Simulation summary

[r²SCAN+rVV10] Cs2AuCl4 in Cmmm: theoretical band gap = 0.50 eV